Calculated properties

According to LAK on r²SCAN+rVV10 geometries, 2H-MoTe2 (P63/mmc) with Nb on 12.5% of the Mo sites (1.6×10²¹ cm⁻³) (bulk layered crystal, periodic array of neutral dopants, at the undoped r2SCAN+rVV10 lattice, no spin-orbit coupling) (remark: not checked against measurements) has a fraction of the conduction band edge state on niobium of 3.7 % and a spin splitting at the bottom of the conduction band (E_minority − E_majority) of 0.010 eV.